r2SCAN+rVV10 gives Zn/1H-WSe2 free-standing monolayer with one Se2 double vacancy, both Se atoms of a column removed (one Zn atom) (initial adsorption site, periodic layer of 79 atoms per supercell) a HOMO energy referenced to vacuum at the atom-bearing face of -4.79 eV and a lowest unoccupied molecular orbital (LUMO) energy with respect to the vacuum on the atom's side of the sheet of -4.29 eV.
harmonic transition-state theory on r2SCAN+rVV10//rev-vdW-DF2 predicts that HCOOH(a) → HCOO(a) + H(a) on the Ru(10-11) facet (remark: the same calculation in rev-vdW-DF2 missed its lab check on barriers) has a log10 of the forward rate constant in s⁻¹ at 200 °C of 10.2, a log10 of the forward rate constant in s⁻¹ at 300 °C of 11.0, a log10 of the forward rate constant in s⁻¹ at 400 °C of 11.6, a log₁₀(k_−1/s⁻¹), reverse step, per site with θ = 1 for each reacting adsorbate, T = 300 °C of 0.0 and a log10 of the fraction of gas-phase collisions with the surface that lead to reaction at 300 °C of 0.0.
r2SCAN+rVV10//rev-vdW-DF2 gives Al(N(CH3)2)Cp adsorbed on Al/Co-terminated CoAl(110) (remark: the same calculation in rev-vdW-DF2 missed its lab check; the slab's lower magnetic state isn't used) an E_f (vs. Al(s), CH4(g), NH3(g), H2(g)) of 5.13 eV.
r2SCAN gives a hydrogen–yttrium defect pair (H_i–Y_Hf) in HfZrO4 (hafnium zirconate) (Pc) (polar orthorhombic phase, Hf and Zr in alternate (001) planes, charge -2, C1 symmetry, local vibrational mode: the highest of 3) a fraction of the mode's kinetic energy localized on the defect's H atom of 0.98.
r2SCAN+rVV10 predicts that a polar o-phase (Pca21) ZrO2 (111) film with 5 layers of metal ions and vacuum on both sides (bulk P along [001], HF surface density of 4 per 46 Å² on each of the two faces) (remark: not checked against measurements) has an average bond length of 3-fold coordinated O at the positive polar surface of 2.12 angstrom, a mean net Bader charge of O coordinated to 3 metal atoms at the positive polar face of -1.30 e, an average bond length of 4-fold coordinated O at the positive polar surface of 2.21 angstrom, a mean net Bader charge of O coordinated to 4 metal atoms at the positive polar face of -1.34 e, a mean bond length ⟨d⟩ between OH and its 2 cation neighbours on the face with positive bound charge of 2.18 angstrom and an average net Bader charge of 2-fold cation-coordinated OH at the positive polar surface of -0.67 e.
r2SCAN with a full core hole gives an O atom (neighbours Ga at 1.90 Å (which has 5 O), Zn at 1.91 Å (5 O), In at 2.08 Å (5 O); 2.57 Å from the defect) at an O vacancy (charge +2; the missing O was bonded to 3 In and 1 Zn; nearest metals In at 2.4 Å, In at 2.5 Å, In at 2.6 Å, Zn at 2.8 Å and In at 3.5 Å) in amorphous indium gallium zinc oxide with an atomic ratio of In:Ga:Zn = 3:1:2 (remark: such values missed their lab check; a learned potential made the glass) an O K-edge onset energy relative to that of the same atom in the defect-free cell of -0.50 eV and an O K-edge absorption centroid shift relative to the same atom without the defect of -0.28 eV.
LAK ΔSCF on r2SCAN geometries predicts that a Ga atom (with a share of the trapped electrons; neighbours O at 1.88, 1.93 and 1.96 Å; nearest metal Zn at 2.66 Å; 1.68 Å from the defect) at an O vacancy (charge 0; the missing O was bonded to 1 Ga and 2 Zn; nearest metals Zn at 1.5 Å, Ga at 1.7 Å, Zn at 1.9 Å, Zn at 3.2 Å and Zn at 3.5 Å) in a-InGaZnO4 cooled at a rate of 3 × 10¹² K/s (remark: not checked against measurements; a learned potential made the glass) has a Ga 2p BE shift vs. mean Ga BE of the defect-free film of -0.67 eV.
DD-PBE0 on HSE06 geometries predicts that aluminum on the nitrogen site in wurtzite aluminium nitride (P63mc) (charge -1, spin 1/2, about Cs symmetry, nucleus: Al with 3 N at 1.91 to 1.92 Å and 1 Al at 2.27 Å, 2.27 Å from the atom with the most spin) (remark: the isotropic part lacks core polarization) has an isotropic hyperfine parameter a for ²⁷Al of -24.1 MHz and a ²⁷Al dipolar hyperfine coupling b (A∥ = a_iso + 2b) of -1.09 MHz.
r2SCAN+rVV10 predicts that the 180° domain wall on (11-20) in wurtzite Al0.917B0.083N (the armchair inversion boundary, one random arrangement of 240 sites) has a mean Al bond length inside a domain of 1.884 angstrom, a mean B bond length inside a domain of 1.667 angstrom, a ⟨d(Al)⟩ at the DW of 1.878 angstrom and a ⟨d(B)⟩ at the DW of 1.659 angstrom.
LDA predicts that rutile TiO2 with 2 Ti replaced by Al and 1 oxygen vacancy in a supercell of 8 formula units (single-domain (101) thin film coherent with IrO2, at 0 K and constant strain, energetically preferred among sampled configurations, P1 structure, axes of the rutile parent cell) (remark: the same calculation in r2SCAN+rVV10 missed its lab check; undoped rutile TiO2 comes out much too soft) has a ⟨εs⟩ of 44.5, a static out-of-plane permittivity of 60.2, a static dielectric tensor component εaa of 33.0, a static dielectric constant along b of 31.0 and a static dielectric constant along c of 69.5.
PBE0-D3(BJ)//ωB97X-D3(BJ) predicts that the gas-phase dissociative ionization e⁻ + MoCl2(PMe3) → MoCl2 + PMe3⁺ + 2 e⁻ (remark: not checked against measurements) has a reaction threshold energy from thermochemistry at 0 K of 9.48 eV.
HSE06-D3(BJ)//r2SCAN+rVV10 predicts that the reaction Ni* + 2 Cl* + NH3(g) → NiCl2(NH3)(g) at the added Ni atom (originally bonded to 4 Cl) on NiCl2(10-14) surface with one added formula unit of NiCl2 (surface unit cell of 1.44 nm²) (remark: not checked against measurements) has an energy of the overall reaction per atom removed of 0.19 eV.